Computed values

- AgScGeO4 (I-4, #82): MS1 formation energy -2.00 eV/atom
- InPO2S2 (P1, #1): SevenNet-0 (machine-learned potential) formation energy -1.16 eV/atom
- HgMnSSe (Cm, #8): PET-OMat-S (machine-learned potential) (remark: not the ground state) formation energy -0.32 eV/atom
- RbP3 (I4/mcm, #140): PET-OMAD-S (machine-learned potential) formation energy 0.17 eV/atom
- MnNi2 (Fd-3m, #227): PET-OMat-S (machine-learned potential) (remark: not the ground state) formation energy -0.03 eV/atom
- Mg3Au2Ag3 (P-62m): DFT (PBEsol) formation energy -0.33 eV/atom
- ordered Mo0.625W0.375 (Cmmm, #65): PET-MAD-S 1.6 (machine-learned potential) formation energy 0.00 eV/atom
- In4BAs3Sb2 (R3m, #160): LAK (remark: doubtful: it includes the strain energy of another functional's geometry) formation energy -0.01 eV/atom
- ordered Ga1.5Al1.5BAs4 (R3m, #160): HSE06 hybrid DFT (remark: doubtful: it includes the strain energy of another functional's geometry) formation energy -0.28 eV/atom
- Nb2AuC (R-3m, #166): MACE-MPA-0 (machine-learned potential) formation energy -0.43 eV/atom
- InGa3PBi3 (Pmm2, #25): r2SCAN meta-GGA formation energy -0.05 eV/atom
- In7As2P5 (R3m): r2SCAN meta-GGA formation energy -0.38 eV/atom
- 3R-gallium selenide: rev-vdW-DF2 formation energy -0.56 eV/atom; vs measured: GaSe (phase not stated): formation enthalpy -38.5 kcal/mol (298 K)
- Sr2AuP (R3m, #160): DFT (PBEsol) formation energy -0.81 eV/atom
- TiNbGe (Pmmn, #59): DFT (PBEsol) formation energy -0.56 eV/atom
- InCdVBr6 (P312, #149): DFT-LDA formation energy -1.10 eV/atom